DFT results

At the HISS level, molecular O₂ trapped interstitially in an amorphous In/Ga/Zn oxide, In:Ga:Zn = 2:3:1 (next to a void, where at charge 0 it settles as molecular O₂ in the triplet state, both O atoms lacking bonds to metal cations) (remark: a learned potential made the glass; not checked against measurements, and a related check on crystals missed; one site in one model) shows a transition level below conduction band (0/-2) of 1.10 eV, a transition level below conduction band (0/-1) of 1.07 eV and a transition level below conduction band (-1/-2) of 1.13 eV.
At the DFT (PBEsol) level, the Σ5 (310)[001] symmetric tilt grain boundary in diamond-cubic C (remark: from thin grains and few k-points, so it can be tenths of an eV off) shows a highest occupied level relative to the bulk valence band maximum of -0.36 eV and a lowest empty level relative to the bulk conduction band minimum of -0.40 eV.
According to HSE06 on r2SCAN geometries, an O atom (bonded to 1 Ga and 2 Zn; 3.58 Å from the defect) at an O vacancy (charge +2; the missing O was bonded to 2 Ga and 1 Zn; nearest metals Ga at 1.9 Å, Ga at 2.0 Å, Zn at 2.2 Å, Zn at 3.1 Å and Ga at 3.2 Å) in amorphous Ga-Zn oxide (Ga:Zn = 1:1) (remark: such values missed their lab check; a learned potential made the glass) has a quadrupole coupling C_Q of ¹⁷O of 4.49 MHz.
According to RPBE + transition-state theory with r2SCAN vibrations, the Al adatom on the Al₄Ca(101) surface terminated by Al atoms (bulk space group I4/mmm) (most stable termination, unreconstructed) (remark: the same calculation in r2SCAN missed its lab check on pure metals' adatoms; this ideal face wouldn't be stable in equilibrium) has a log10 of the defect's own diffusion coefficient in cm²/s at 300 °C (across [010]) of -8.4.
At the optB88-vdW//rev-vdW-DF2 level, the reaction Ni(CH2CHCH2)Cp(g) + 1.089 AlH(CH3)2(g) → NiAl(s) + 0.08929 AlCp(g) + 1.946 CpH(g) + 11/4 H2(g) (remark: this method missed its lab check, putting depositions too far uphill) shows an electronic reaction energy of -0.65 eV, a reaction free energy with each gas at 1 bar (200 °C) of -2.21 eV, a reaction free energy with each gas at 1 bar (300 °C) of -2.46 eV and a reaction free energy with each gas at 1 bar (400 °C) of -2.71 eV.
At the hybrid DFT (HSE06) level, interstitial H at the interfaces of Si₃N₄ on both polar surfaces of Al₀.₂₅Ga₀.₇₅N (1.7 Å into the amorphous Si3N4 from interface 1, the metal face, (0001), of Al0.25Ga0.75N against Si3N4, bonded to 1 N at charge +1, bonded to 1 Ga at charge -1) (remark: one site in one model; the defect moves or rebonds away from this site) shows a net spin moment (charge state +1) of 0.00 μB, a length of the H atom's shortest bond, to N (charge state +1) of 1.037 Å and an intrinsic atomic orbital (IAO) charge of the H atom (charge state +1) of 0.31 e.
At the DD-RSH-CAM level, Fe_Ti in cubic TiSrO₃ (remark: this charge state isn't settled) shows a distance from the Fe atom to its nearest neighbour, O (charge +2) of 1.94 Å, a displacement of the Fe atom from the lattice site (charge +2) of 0.17 Å, a distance from the Fe atom to its nearest neighbour, O (charge +1) of 1.93 Å, a displacement of the Fe atom from the lattice site (charge +1) of 0.14 Å, a distance from the Fe atom to its nearest neighbour, O (charge -1) of 2.01 Å and a displacement of the Fe atom from the lattice site (charge -1) of 0.00 Å.
At the HSE06 ΔSCF on r2SCAN geometries level, Geᵢ in zinc blende Si₀.₅Ge₀.₅ (space group F-43m) (an ordered alloy, charge 0, atom: Si with 4 Ge at 2.38 to 2.57 Å and 3 Si at 2.89 to 2.93 Å, part of the defect) (remark: such values missed their lab check; metastable, as the same atoms form a lower defect; one k-point can split like atoms by about 0.3 eV; the frozen core may make Si's shifts 10 to 20% too large) shows a core-level Si 2p binding-energy shift (relative to the perfect crystal) of -0.20 eV.